Computed values

When adsorbed O* on the (110) facet of cubic nickel monoaluminide (NiAl) (Pm-3m) (unreconstructed, with the step along [1-11], on the vicinal (5 4 -1) surface with terraces 10.5 Å wide, one O per 9.9 Å of step, with O at the step, bonded to 1 Al of the terrace, 1 Ni of the terrace and 1 Ni of the step's foot) is calculated with DFT-PBEsol, the height h above the ideal (unrelaxed) step edge is -0.91 Å, the in-plane offset Δx from the unrelaxed step edge in the step-down direction is 2.87 Å and the shortest oxygen-aluminum distance is 1.76 Å.